DFT results

compound & case & method & result \\
\hline
low-quartz SiO$_2$ (0001) surface covered with geminal silanols at 9.7 OH groups per nm² & etch step (*O)SiF3 + H2S(g) → *OH + SiF3(SH)(g) (H2S breaking the last Si-O back bond; once the site has reacted with 1 HF), 1.44 nm² cell & r2SCAN+rVV10 & ZPE(TS) − ZPE(adsorbed reactant) -0.06 eV; zero-point correction to the barrier measured from the separated reactants 0.01 eV; zero-point energy correction to the adsorption energy prior to reaction 0.06 eV; vibrational zero-point energy of the separated products relative to that of the separated reactants 0.09 eV \\
H-covered Si(111) & reaction BCl3(g) + H* → BCl2* + HCl(g) (exchange with a surface group; the two bonds swap partners) at a surface Si atom, 1.15 nm² cell & r2SCAN+rVV10 & ΔE$_{ZPE}$ for the forward barrier from the adsorbed state -0.07 eV; zero-point vibrational energy (ZPVE) correction to the transition state energy with respect to the isolated reactants -0.06 eV; ZPE correction to the pre-reaction adsorption energy 0.01 eV; vibrational zero-point energy of the separated products relative to the separated reactants -0.05 eV \\